With DFT-r2SCAN, we obtain for LiLaTi2O6 (space group No. 121) (at p = 3 GPa) (remark: doubtful) a directional harmonic mean hole mass ⟨1/m_h*⟩⁻¹ of 2.379 m0. Calculations on Ga5P3As2 (space group R3m) with DFT-PBEsol yield a directional harmonic mean hole mass ⟨1/m_h*⟩⁻¹ of 0.154 m0. With PBE+D3(BJ), we obtain for InAlO3 (space group R32) (-0.75% biaxial strain in the (11-20) plane) (remark: doubtful) a directional harmonic mean hole mass ⟨1/m_h*⟩⁻¹ of 1.918 m0. Calculations on Li2SnWO6 (space group No. 146) with DFT-PBEsol yield a directional harmonic mean hole mass ⟨1/m_h*⟩⁻¹ of 2.393 m0. Calculations on AlB3N4 (space group No. 44) (at p = 4.5 GPa) with PBE+D3(BJ) (remark: doubtful) yield a directional harmonic mean hole mass ⟨1/m_h*⟩⁻¹ of 1.168 m0. With PBE+D3, we obtain for Ga2Al3AsSb4 (space group No. 44) a directional harmonic mean hole mass ⟨1/m_h*⟩⁻¹ of 0.106 m0. Calculations on ZnSnO2 (space group No. 99) with PBE+D3(BJ)+U yield a directional harmonic mean hole mass ⟨1/m_h*⟩⁻¹ of 1.445 m0. Calculations on Ge2Sc2Te5 (space group No. 164) (+3% [1-100] uniaxial strain, lateral dimensions fixed) with rVV10 yield a directional harmonic mean hole mass ⟨1/m_h*⟩⁻¹ of 0.783 m0, an energy difference ΔE with respect to the unstrained lattice of 5.918 meV atom⁻¹ and a tension-positive uniaxial stress of 2.061 GPa. Calculations on NaBCl4 (space group No. 63) with AM05 yield a directional harmonic mean hole mass ⟨1/m_h*⟩⁻¹ of 2.734 m0. With PW91, we obtain for AlNbO4 (space group No. 14) a directional harmonic mean hole mass ⟨1/m_h*⟩⁻¹ of 1.585 m0. With r2SCAN+D3(BJ), we obtain for AlB3N3P (space group No. 25) (remark: doubtful) a directional harmonic mean hole mass ⟨1/m_h*⟩⁻¹ of 0.884 m0. With PBEsol+U, we obtain for CuAlAsCl (space group R3m) a directional harmonic mean hole mass ⟨1/m_h*⟩⁻¹ of 0.294 m0.